Simulation summary

Crystal  Case  Functional  Remark  Adsorption energy E_ads of the reactant (negative = exothermic) [eV]
low-cristobalite SiO2(101) carrying 4.9 single (Q³) SiOH groups per 100 Å²  reaction O-SiH3* + H → O-SiH2* + H2 (hydrogen abstraction by a radical; following O-H* + SiH3(NiPr2) → O-SiH3* + HNiPr2; the grafted Si is bonded to one O of the surface), cell area 1.63 nm²  rev-vdW-DF2//r2SCAN+rVV10  not checked against measurements; no other adsorption site was searched  -0.09